DFT results

1. EuHgSnS4 in Ama2, Ga substituting for Hg, 1 in 4: DFT-PBEsol DOS near EF (about ±0.4 eV) 1.299 states/eV per atom, spin polarization near the Fermi level 94.48 %, net spin magnetization integrated over the cell 27 Bohr magnetons, largest atomic spin magnetic moment 6.710 Bohr magnetons
2. In6GaN2As5 in R3m, neutral Ga interstitial, 42-atom cell: HISS DOS near EF (about ±0.4 eV) 0.072 states/eV per atom
3. B20 nickel monosilicide in P213: hybrid DFT (HSE06) DOS near EF (about ±0.4 eV) 0.246 states/eV per atom
4. L12 TaIr3 in Pm-3m, Cd substituting for Ta, 1 in 8: rMS-RPBEl DOS near EF (about ±0.4 eV) 0.524 states/eV per atom